Compound	System	Theory	Remark	Log10 of the net rate per site in s⁻¹, ignoring competing reactions (150 °C)	Log10 of the net rate per site in s⁻¹, ignoring competing reactions (250 °C)	Log10 of the net rate per site in s⁻¹, ignoring competing reactions (350 °C)
model SiOCH: methylated a-SiO2, 2.8 Si-CH3 nm⁻², 1.4 OH nm⁻²	reaction [C4H10O3P]* + Ru(tmm)(CO)3 → [C4H10O3P]Ru(tmm)(CO)2* + CO (Ru(tmm)(CO)3 = tricarbonyl(trimethylenemethane)ruthenium) at a full inhibitor layer of butylphosphonic acid (bound by BuPO3H2 + OH* → PC4H10O3* + H2O; 0.7 per nm²), 1.45 nm² surface unit cell, gas-phase pressure of 10 Pa	transition-state theory on ωB97M-V//r2SCAN+rVV10	not checked against measurements; an unconfirmed saddle; one patch of a glass that a learned potential made; the slab may have a lower form; with estimated vibrations	-16.4	-13.4	-11.3